{"formula": "V2Ru4GaAs", "sg": "P4/mmm, No. 123", "xc": "r²SCAN", "shear modulus of elasticity [GPa]": 123, "Young's modulus [GPa]": 316}
{"formula": "Rb3TaS4", "sg": "Pnma, No. 62", "xc": "HSE", "net magnetization [μB/atom]": 0.0}
{"formula": "Sr(OH)F·H2O", "sg": "Pmc2_1, No. 26", "xc": "r²SCAN+rVV10", "volume per atom [Å3/atom]": 10}
{"formula": "Tl2PbSb2O5", "sg": "Cm", "case": "no spin", "xc": "vdW-DF-cx", "calculated lowest direct bandgap [eV]": 2.24}